Computed values

Calculations on P on Si's site near the interface of SiO2 on the polar faces of 4H-SiC (0.8 Å into the 4H-SiC from interface 1, the Si face, (0001), of 4H-SiC against SiO2) with HSE06 (remark: one site in one model; a metastable level; this method missed its lab check) yield a 0/-1 CTL referenced to the 4H-SiC VBM of 2.45 eV.